Calculated properties

compound	symmetry	method	remark	formation energy [eV/atom]
HfPtNiCu	F-43m, no. 216	SOGGA	-	-0.53
CsSnSb	P3m1, no. 156	r2SCAN	-	-0.43
Zr2AlN	R-3m	PBEsol	-	-1.16
Fe5Ga	C2/m	HSE06	-	-0.10
LaZn₃Si	P4mm, no. 99	PBEsol	-	-0.42
Hg₃CdSeTe₃	Pmm2, no. 25	PET-MAD-S 1.6+D3(BJ) (machine-learned potential)	-	-0.29
Ti₂MoAu	Fm-3m, no. 225	r2SCAN+SOC	-	-0.34
Mn2Fe2PdPt	P2/m	MACE-MPA-0 (machine-learned potential)	not the ground state	0.03